## gas-phase reaction Nb((CH3)3CN)(N(CH3)2)3 → Nb(N(CH3)2)3 + (CH3)3CN
r2SCAN-D4//PBE0-D3(BJ) results
remark: not checked against measurements; a species has a lower, rearranged form
ΔHr(T = 298 K): 526.6 kJ mol⁻¹